First-principles data

| Crystal | Space group | Functional | Enthalpy of formation [eV/atom] |
|---|---|---|---|
| ordered ZnTe<sub>0.5</sub>Se<sub>0.5</sub> | P-4m2, No. 115 | vdW-DF-cx | -0.50 |